Simulation summary

- ordered InTe0.25Se0.5S0.25 (space group P3m1, #156), P3m1 configuration, 12% heteroatomic pairs: r²SCAN+rVV10 (remark: doubtful: it includes the strain energy of another functional's geometry) E − E(P3m1 order, 0% unlike pairs) -0.231 meV per atom
- ordered GaTe0.5Se0.5 (space group P3m1, #156), P3m1 configuration, 17% heteroatomic pairs: PET-OMat-S (machine-learned potential) (remark: doubtful: it includes the strain energy of another functional's geometry) E − E(P3m1 order, 0% unlike pairs) -1.009 meV per atom
- ordered WS0.5SeTe0.5 (space group P3m1, #156), P3m1 configuration, 5% heteroatomic pairs: rev-vdW-DF2 E − E(P3m1 order, 0% unlike pairs) 0.713 meV per atom